First-principles data

When Ga$_3$Al$_2$N$_4$Sb (Cm) is calculated with HSE, the calculated energy band gap is 0.00 eV.

When anti-ThCr2Si2-type Gd$_2$BiO$_2$ (+2% biaxial strain in the (001) plane) is calculated with HSE12s, the calculated energy band gap is 0.00 eV.

When FeCo$_2$Ga$_3$ (P4/mmm) is calculated with HSE (remark: doubtful: the cell isn't fully relaxed), the calculated energy band gap is 0.00 eV.

We ran HSE on InGaNSb (P3m1) (at 3 GPa) and found that its calculated energy band gap is 0.00 eV.

When rocksalt vanadium(III) nitride (Fm-3m) is calculated with GW (G0W0 from PBEsol), the calculated energy band gap is 0.00 eV. In experiments on VN (Fm-3m), the band gap is 0 eV (NaCl type, a metal, no gap).

We ran HSE on Mn2Ga2AlIn (Pmm2) (Pmm2 order with 100% unlike pairs) and found that its calculated energy band gap is 0.00 eV.

We ran MS-B86bl on Pt$_2$Ag$_5$Au$_5$ (Pmmm) (+2% uniaxial strain along [010], other dimensions held) and found that its calculated energy band gap is 0.00 eV.

We ran HSE03 on FeIr$_3$ (I4/mmm) and found that its calculated energy band gap is 0.00 eV.